Simulation summary

Task: estimate the revTPSS result for CaFeOS (Cmc21) (at 2 GPa).
Answer: largest single-site spin moment (m_max) 3.089 μB